DFT results

Crystal, Case, Functional, Remark, Result
bilayer of GaSe-type GaInS2 (S-Ga-In-S from the bottom) on HfSe2 midway between AbC AbbA and AbC BccB stacking, "stacking listed bottom to top, anions in uppercase, layers strained to a common in-plane lattice constant", HSE06-D3(BJ) on r²SCAN+rVV10 geometries, "not checked against measurements; sensitive to the layer spacing, which this method didn't relax", energy relative to AbC AbbA stacking 34.73 meV per unit cell
bilayer of GaSe-type Ga2SSe (Se-Ga-Ga-S from the bottom) on HfS2 in AbC CaaC stacking, "stacking listed bottom to top, anions in uppercase, layers strained to a common in-plane lattice constant", r²SCAN+rVV10, not checked against measurements, energy relative to AbC AbbA stacking 66.52 meV per unit cell; interlayer distance between facing atomic planes 3.747 angstrom; electrostatic potential jump from the vacuum below to the vacuum above -125.6 mV
bilayer of GaSe-type GaInS2 (S-In-Ga-S from the bottom) on SnSe2 with its upper layer shifted 5/12 of the cell's long diagonal from AbC CaaC stacking, "stacking letters from the bottom up, uppercase anions and lowercase cations, common strained lattice, AbC AbbA at a shift of 1/3", r²SCAN+rVV10, not checked against measurements, energy relative to AbC AbbA stacking 8.55 meV per unit cell; interlayer distance between facing atomic planes 3.188 angstrom; electrostatic potential jump from the vacuum below to the vacuum above 327.8 mV
parallel bilayer of GaSe-type AlS on HfS2 with its upper layer shifted 7/12 of the cell's long diagonal from AbC CaaC stacking, "stacking letters from the bottom up, uppercase anions and lowercase cations, common strained lattice, AbC AbbA at a shift of 1/3", r²SCAN+rVV10, not checked against measurements, energy relative to AbC AbbA stacking 14.23 meV per unit cell; interlayer distance between facing atomic planes 3.236 angstrom; electrostatic potential jump from the vacuum below to the vacuum above 39.8 mV
parallel bilayer of GaSe-type AlSe on ZrS2 in AbC CaaC stacking, "stacking listed bottom to top, anions in uppercase, layers strained to a common in-plane lattice constant", HSE06-D3(BJ) on r²SCAN+rVV10 geometries, "not checked against measurements; sensitive to the layer spacing, which this method didn't relax", energy relative to AbC AbbA stacking 105.30 meV per unit cell
bilayer of GaSe-type GaInSe2 (Se-Ga-In-Se from the bottom) on SnSe2 with its upper layer shifted 5/12 of the cell's long diagonal from AbC CaaC stacking, "stacking letters from the bottom up, uppercase anions and lowercase cations, common strained lattice, AbC AbbA at a shift of 1/3", r²SCAN+rVV10, not checked against measurements, energy relative to AbC AbbA stacking 10.36 meV per unit cell; interlayer distance between facing atomic planes 3.238 angstrom; electrostatic potential jump from the vacuum below to the vacuum above -213.0 mV